DFT results

formula & case & method & remark & result \\
\hline
bare a-Al₂O₃ & surface Al atom (bonded to 5 O, and to F of the adsorbate; 0.9 Å below the adsorbate-free surface's top heavy atom) beside intact adsorbed WF6, surface concentration Γ = 0.90 nm⁻² & r2SCAN ΔSCF on r2SCAN+rVV10 geometries & its lab check passed, but had no case like this; one small patch, and a learned potential made the glass; partly dissociated, with a bond stretched by over 18%; its calibration, in a metal, may not carry over; at best metastable, as a reacted form is lower & BE(Al 2p3/2) relative to E_vac of the surface prior to adsorption (single-line experimental calibration) 80.35 eV \\
adsorbate-free Al(111) & surface Al atom (bonded to 7 Al, and to C of the adsorbate; 0.3 Å above the adsorbate-free surface's top heavy atom) beside the adsorbed product of the step CoCp2 → Co(C5H5)* + C5H5*, surface concentration Γ = 0.91 nm⁻² & RPBE ΔSCF on r2SCAN+rVV10 geometries & its lab check passed, but had no case like this; the product may have lower forms & Al 2p3/2 binding energy (referenced to the Fermi level, calibrated to one measured line) 73.02 eV; Al 2p3/2 CLS relative to the substrate component 0.37 eV \\